We ran r2SCAN on Ca1 Te3 Y2 (No. 71) and found that its width of the transparency window above the lowest plasmon is 0.00 eV, its width of the energy window where the principal components of Re ε differ in sign is 0.00 eV, its metric chroma (C*) is 18, its perceptual lightness L* is 39, its redness (a*) is 13 and its yellowness (b*) is -13.